Calculated properties

| formula | case | functional | remark | result |
|---|---|---|---|---|
| surface reaction CHCHO* + O* ⟶ CHCO* + OH* on the W(110) slab | - | r2SCAN+rVV10//rev-vdW-DF2 | not checked against measurements | energy of reaction with all species adsorbed separately 0.75 eV |
| reaction Ta(CH$_{3}$)$_{3}$Cl$_{2}$* + AlH(CH$_{3}$)$_{2}$* → Ta(CH$_{3}$)$_{3}$Cl* + AlH(CH$_{3}$)$_{2}$Cl* on the Al-terminated Al$_{3}$Ta(110) surface | - | RPBE//rev-vdW-DF2 | this method puts whole depositions too far uphill; an adsorbed state has a lower form, perhaps behind a barrier | energy of reaction with all species adsorbed separately -1.04 eV |
| cleavage of hydrogen from surface-bound AlH$_{3}$I, with AlH$_{2}$I and H both staying adsorbed, on Al$_{3}$Ti(110) terminated by aluminum | - | RPBE//rev-vdW-DF2 | this method puts whole depositions too far uphill | energy of reaction with all species adsorbed separately -0.12 eV |
| AlH(CH$_{3}$)$_{2}$I* → AlH(CH$_{3}$)$_{2}$* + I* on the Al-terminated θ-CuAl$_{2}$(001) surface | - | optB88-vdW//rev-vdW-DF2 | this method puts whole depositions too far uphill | energy of reaction with all species adsorbed separately 0.05 eV |
| the reaction CH3NH2* → CH3* + NH2* on Al/Sc-terminated Al3Sc(111) | - | r2SCAN+rVV10//rev-vdW-DF2 | not checked against measurements | energy of reaction with all species adsorbed separately -0.74 eV |
| methylated silica glass (SiCOH) with three Si atoms for every two methyl groups (simulation cell Si$_{27}$C$_{18}$O$_{45}$H$_{54}$) | reaction Si-O + HBr → Si-Br + H-O of one molecule with one Si-O bond, at one 1.62 Å bond picked as typical, with the attacked Si bonded to 4 O, and the leaving O to 2 Si at an angle of 139° to the bond | PBE0-D3(BJ) on r2SCAN+rVV10 geometries | the same calculation in r2SCAN+rVV10 missed its lab check on reaction energies; the glass is a bond-switching model | ΔE$_{rxn}$ (vs. free molecule + empty glass, negative = favourable) 0.38 eV |
| Si(100)-(2×1), with one F on each dimer atom | etch step (*Ge)(*Si)SiF2 + F(g) → (*Si)SiF3 + *Ge• (F• breaking the Si-Ge back bond, from the Si side; once the site has reacted with 1 F2; Ge in place of one of the site's Si neighbours), 1.18 nm² cell | HSE06-D3(BJ)//r2SCAN+rVV10 | not checked against measurements; the path was followed in a higher electronic state | reaction energy relative to the separated reactants -3.96 eV |
| reaction MoCp2* → Mo(cyclo[CCHCHCHCH])(Cp)* + H* on Si-terminated Mo3Si(110) | - | rev-vdW-DF2 | this method puts whole depositions too far uphill | energy of reaction with all species adsorbed separately -0.83 eV |
| *C$_{6}$H$_{6}$ + *O → *cyclo[CCHCHCHCHCH] + *OH on the (211) facet of Rh | - | optB88-vdW//rev-vdW-DF2 | not checked against measurements | energy of reaction with all species adsorbed separately 0.24 eV |
| the reaction MoO2(CH3)Br* + H* → MoO2Br* + CH4* on Mo(111) | - | RPBE//rev-vdW-DF2 | this method puts whole depositions too far uphill | energy of reaction with all species adsorbed separately -0.33 eV |
| AlH(CH$_{3}$)Cl* → AlHCl* + CH$_{3}$* on Al/Co-terminated CoAl(110) | - | r2SCAN+rVV10//rev-vdW-DF2 | this method puts whole depositions too far uphill; the slab's lower magnetic state isn't used | energy of reaction with all species adsorbed separately -0.48 eV |
| TiN(100) (clean surface) | reaction MoF6 → MoF5* + F* at a full inhibitor layer of acetylacetone (enol) (bound by Hacac → C5H7O2* + ½ H2; 3.4 per nm²), less one molecule per cell,, 1.78 nm² cell | r2SCAN+rVV10 | not checked against measurements; other bonds change too | reaction energy from the separated reactants to the adsorbed products -4.60 eV |
| OH-terminated amorphous InGaZnO$_{4}$ (6.9 OH nm⁻²) | reaction Ru(tmm)(CO)3 → Ru(tmm)(CO)2* + CO (Ru(tmm)(CO)3 = tricarbonyl(trimethylenemethane)ruthenium) at a full inhibitor layer of butanethiol (bound by BuSH + OH* → C4H9S* + H2O; 5.2 per nm²), less one molecule per cell,, 1.16 nm² cell | optB88-vdW//r2SCAN+rVV10 | not checked against measurements; one patch of a glass that a learned potential made; the slab has a lower form | reaction energy from the separated reactants to the adsorbed products 2.09 eV; net reaction energy with reactants and products at infinite separation 2.12 eV |
| the reaction cyclo[CH(Si)CHCHCHCH]* → (Cp)* + Si* on Si-terminated TaSi2(10-12) | - | r2SCAN+rVV10//rev-vdW-DF2 | not checked against measurements | energy of reaction with all species adsorbed separately 0.28 eV |
| splitting of CF$_{3}$C(O)CC(CF$_{3}$)O* into co-products CC(CF$_{3}$)O* and CF$_{3}$CO* on the (0001) face of ruthenium | - | RPBE//rev-vdW-DF2 | not checked against measurements | energy of reaction with all species adsorbed separately -0.22 eV |
| Co (0001), bare | reaction Hf(NMe2)4 → Hf(NMe2)3* + NMe2* (Hf(NMe2)4 = tetrakis(dimethylamido)hafnium) at a full inhibitor layer of (dimethylamino)trimethylsilane (bound by SiMe3(NMe2) → SiC5H14N* + ½ H2; 2.0 per nm²), less one molecule per cell,, 1.47 nm² cell | rev-vdW-DF2//r2SCAN+rVV10 | not checked against measurements; the inhibitors move aside, over an unknown barrier | reaction energy from the separated reactants to the adsorbed products -1.55 eV |